Computed values

(100) sodium iodate surface (Pnma), slab thickness = 6.4 Å; LDA; theoretical electronic band gap 3.62 eV
Pt4InP (platinum indium phosphide) (P4/mmm), neutral platinum-on-indium antisite defect (Pt_In), relative to the pure elements, supercell of 24 atoms; r2SCAN; formation enthalpy 2.07 eV